When Ir7In (Fm-3m) is calculated with HSE06 hybrid DFT, the lowest zone-center optical phonon frequency (negative if imaginary) is 93.23 1/cm.